Simulation summary

With r2SCAN+D3(BJ)-ATM, we obtain for the (100) face of Ti3MoSi2C6 (#5) (9.7 Å slab) a surface energy γ of 1.73 J/m².